{"formula": "SrMg5In6 (010)", "sg": "Cmmm, #65", "case": "film 7.1 angstroms in thickness", "xc": "hybrid DFT (HSE06)", "workfunction [eV]": 3.86}
{"formula": "Ir2CoGe4", "case": "(110) surface slab, ca. 10 Å thick, in the ordered crystal's own setting, outermost Ge sites occupied by Al", "xc": "hybrid DFT (HSE06)", "workfunction [eV]": 4.50}
{"formula": "La3GeN", "case": "(100) film, about 10 Å thick (on the ordered crystal's own axes), with Gd for the outermost La", "xc": "HSE12s", "remark": "doubtful: this k-mesh is coarse for a metal", "workfunction [eV]": 2.47}
{"formula": "Mn5Ni (10-10)", "sg": "P-62m, #189", "case": "film 11.1 angstroms in thickness", "xc": "DFT-PBEsol", "remark": "doubtful", "workfunction [eV]": 3.85}
{"formula": "Sc2Rh4ZnSn", "sg": "R-3m", "case": "(10-10) surface, 5.1 Å film", "xc": "DFT (r2SCAN)", "workfunction [eV]": 3.90}
{"formula": "iron digermanide (FeGe2)", "case": "(100) surface slab, film thickness ~9 Å", "xc": "HISS", "remark": "doubtful", "workfunction [eV]": 4.96}
{"formula": "CoPtZn2", "sg": "Fm-3m", "case": "(110) surface, 10.4 Å film", "xc": "DFT-PBEsol", "remark": "doubtful", "workfunction [eV]": 4.90}
{"formula": "Zr3NiCu2Al3 (10-10)", "sg": "P-62m, #189", "case": "film 11.2 angstroms in thickness", "xc": "DFT (r2SCAN)", "workfunction [eV]": 3.34}
{"formula": "BaMo3Te3", "case": "(0001) film, about 11 Å thick, with Tl for the outermost Ba", "xc": "DFT-PBEsol", "workfunction [eV]": 3.74}
{"formula": "VFe4Pt5 (110)", "sg": "P4/mmm, #123", "case": "film 7.6 angstroms in thickness", "xc": "optB88-vdW", "remark": "doubtful", "workfunction [eV]": 4.74}
{"formula": "Bi3Te2Se2 (110)", "sg": "C2/m, #12", "case": "film 4.2 angstroms in thickness", "xc": "hybrid DFT (HSE06)", "workfunction [eV]": 4.63}
{"formula": "PtAl4Si (10-10)", "sg": "R-3m, #166", "case": "film 7.3 angstroms in thickness", "xc": "DFT-PBEsol", "workfunction [eV]": 4.36}